DFT results

1. trigonal Ge6LiRh3 (P-3m1): DFT (r2SCAN) theoretical density 7.87 g/cc, signed distance to the hull of all other phases (positive above) 79 meV atom⁻¹, E_coh per atom 4.43 eV per atom, N(EF) 0.27 per eV per atom
2. GdBiFe2O6 (R3): DFT (r2SCAN) theoretical density 7.93 g/cc, signed distance to the hull of all other phases (positive above) 48 meV atom⁻¹, E_coh per atom 5.35 eV per atom
3. orthorhombic F2O10PbTa3TeTl (P2_12_12_1): DFT (r2SCAN) theoretical density 7.58 g/cc, signed distance to the hull of all other phases (positive above) 44 meV atom⁻¹, E_coh per atom 5.85 eV per atom
4. YAgSe2 (P3m1): DFT (r2SCAN) theoretical density 5.58 g/cc, signed distance to the hull of all other phases (positive above) 19 meV atom⁻¹, E_coh per atom 4.43 eV per atom [observed: YAgSe2 (orthorhombic, AgErSe2 type, P212121): density 5.79 g/cm³ (X-ray density)]
5. rhombohedral AsK3La2S2 (R-3m): r2SCAN+rVV10 theoretical density 2.88 g/cc, signed distance to the hull of all other phases (positive above) 24 meV atom⁻¹, E_coh per atom 4.10 eV per atom, N(EF) 0.36 per eV per atom
6. AgNbO3 (R3c): r2SCAN+rVV10 theoretical density 6.82 g/cc, signed distance to the hull of all other phases (positive above) -7 meV atom⁻¹, E_coh per atom 5.82 eV per atom [observed: AgNbO3 (perovskite type): density 6.782 g/cm³ (X-ray cell volume)]
7. monoclinic As2P4Si4W (P2_1/m): rev-vdW-DF2 theoretical density 4.27 g/cc, signed distance to the hull of all other phases (positive above) 64 meV atom⁻¹, N(EF) 0.05 per eV per atom
8. cubic PtSiZr (F-43m): DFT (r2SCAN) theoretical density 9.17 g/cc, signed distance to the hull of all other phases (positive above) 94 meV atom⁻¹, E_coh per atom 6.49 eV per atom
9. Zr6Al3BC7 (R3m): DFT (r2SCAN) theoretical density 5.54 g/cc, signed distance to the hull of all other phases (positive above) 84 meV atom⁻¹, E_coh per atom 6.88 eV per atom
10. orthorhombic InS: r2SCAN+rVV10 theoretical density 5.15 g/cc, E_coh per atom 3.57 eV per atom [observed: density 5.2 g/cm³ (orthorhombic, 298 K)]
11. Al3Te5 (P21): DFT (r2SCAN) theoretical density 4.30 g/cc, signed distance to the hull of all other phases (positive above) 85 meV atom⁻¹, E_coh per atom 3.21 eV per atom
12. tetragonal BeHgSe4Zn2 (I-4): DFT (r2SCAN) theoretical density 6.02 g/cc, signed distance to the hull of all other phases (positive above) 30 meV atom⁻¹, E_coh per atom 2.86 eV per atom